Simulation summary

* zinc titanium molybdenum oxide ZnTiMoO₆ in #113, (110)-oriented surface: r²SCAN specific surface energy 0.74 J/m²
* lead gallium oxide PbGa₂O₄ in #62, (010)-oriented surface: GGA-PBEsol specific surface energy 0.13 J/m²
* zinc cobalt sulfide ZnCoS₂ in #122, (001)-oriented surface: r²SCAN (remark: may be polar) specific surface energy 1.03 J/m²
* Sc-Au compound Sc₆Au₅ in #71, (015)-oriented surface: r²SCAN specific surface energy 1.24 J/m²
* Fe-Pt compound Fe₃Pt in #223, (110)-oriented surface: r²SCAN specific surface energy 2.28 J/m²
* Pb₂SnGeTe₄(201) in #8: r2SCAN+rVV10 specific surface energy 0.38 J/m²
* tin arsenide Sn₂As in #164, (011̄2)-oriented surface: r2SCAN+rVV10 specific surface energy 0.57 J/m²
* Cs2MnAl(CN)6 in Fm-3m, (210) surface, no spin: r2SCAN+rVV10 specific surface energy 0.91 J/m²
* Gd₃Al₅O₁₂ garnet(110): r²SCAN specific surface energy 2.09 J/m²
* NdAg2Ge2 in I4/mmm, (103) surface: r²SCAN specific surface energy 0.93 J/m²
* NaGeNbO5 in P21/c, (100) surface: r2SCAN+rVV10 specific surface energy 1.07 J/m²
* CdAs2 in C2221, (010) surface: r²SCAN specific surface energy 0.42 J/m²
* Ca-Cu-Zn compound CaCuZn₄ in #187, (112̄0)-oriented surface: GGA-PBEsol specific surface energy 1.15 J/m²
* SrHg3Ti4O12 in Im-3, (100) surface: r²SCAN specific surface energy 1.55 J/m²
* zinc tin oxide ZnSn₂O₃ in #36, (100)-oriented surface: r²SCAN specific surface energy 0.07 J/m²
* BaLa2S4 in I-42d, (100) surface: r²SCAN (remark: perhaps lowered by a distortion) specific surface energy 0.71 J/m²